DFT results

a-In–Ga–Zn–O with cation ratio In:Ga:Zn = 1:2:1, In atom (neighbours O at 2.11, 2.19, 2.19, 2.26, 2.29 and 2.35 Å; nearest metal Ga at 3.12 Å; 4.2 Å from the defect) at an O vacancy with one H 3.7 Å away (charge 0; as H on metal; the missing O was bonded to 1 In and 2 Ga; the metals nearest to the vacant site are In at 1.7 Å, Ga at 1.8 Å, In at 2.7 Å, Ga at 2.8 Å and Ga at 3.2 Å); HSE06 on r2SCAN geometries (remark: not checked against measurements; a learned potential made the glass; it may ionize in a larger cell; this method's Ga and In couplings were 30 to 70% too small in two measured radicals; the isotropic part lacks core polarization; this form is never the stable one in HSE06); A$_{iso}$(¹¹⁵In) 136 MHz; smallest-magnitude eigenvalue of the In-115 hyperfine matrix 133 MHz; second-strongest principal hyperfine coupling to the indium-115 nucleus 134 MHz; ¹¹⁵In HFCC (largest-magnitude principal component) 142 MHz
amorphous InGaZnO$_{4}$ cooled from the melt at 270 K/ps, In atom (neighbours O at 2.09, 2.15, 2.17 and 2.19 Å; nearest metal Zn at 2.97 Å; 2.38 Å from the defect) at an O vacancy holding one H (charge 0; as H on metal; the missing O was bonded to 1 In, 1 Ga and 2 Zn; nearest metals Ga at 1.8 Å, Zn at 1.9 Å, Zn at 2.2 Å, In at 2.4 Å and Zn at 3.4 Å); LAK on r2SCAN geometries (remark: not checked against measurements; a learned potential made the glass; it may ionize in a larger cell; the isotropic part lacks core polarization; this form is never the stable one in HSE06); A$_{iso}$(¹¹⁵In) 1328 MHz; smallest-magnitude eigenvalue of the In-115 hyperfine matrix 1283 MHz; second-strongest principal hyperfine coupling to the indium-115 nucleus 1286 MHz; ¹¹⁵In HFCC (largest-magnitude principal component) 1414 MHz
amorphous In-Ga-Zn oxide (In:Ga:Zn = 2:3:1), In atom (neighbours O at 2.10, 2.11, 2.14, 2.16, 2.31 and 2.37 Å; nearest metal In at 2.99 Å; 4.02 Å from the defect) at an O vacancy with one H 3.3 Å away (charge 0; as H on metal; the missing O was bonded to 2 In, 1 Ga and 1 Zn; the metals nearest to the vacant site are In at 1.9 Å, In at 2.0 Å, In at 2.6 Å, In at 2.8 Å and Ga at 3.4 Å); LAK on r2SCAN geometries (remark: not checked against measurements; a learned potential made the glass; the isotropic part lacks core polarization; this form is never the stable one in HSE06); A$_{iso}$(¹¹⁵In) 56.7 MHz; smallest-magnitude eigenvalue of the In-115 hyperfine matrix 55.8 MHz; second-strongest principal hyperfine coupling to the indium-115 nucleus 56.5 MHz; ¹¹⁵In HFCC (largest-magnitude principal component) 57.7 MHz
a-In–Ga–Zn–O with cation ratio In:Ga:Zn = 4:2:3, In atom (neighbours O at 2.04, 2.10 and 2.12 Å; nearest metal Ga at 3.12 Å; 1.94 Å from the defect) with the most spin in its sphere at an O vacancy holding one H (charge 0; as H on metal; the missing O was bonded to 2 In and 2 Zn; nearest metals In at 1.9 Å, Zn at 2.2 Å, In at 2.3 Å, Zn at 2.3 Å and In at 3.3 Å); LAK on r2SCAN geometries (remark: not checked against measurements; a learned potential made the glass; the isotropic part lacks core polarization; this form is never the stable one in HSE06); A$_{iso}$(¹¹⁵In) 3594 MHz; smallest-magnitude eigenvalue of the In-115 hyperfine matrix 3499 MHz; second-strongest principal hyperfine coupling to the indium-115 nucleus 3502 MHz; ¹¹⁵In HFCC (largest-magnitude principal component) 3780 MHz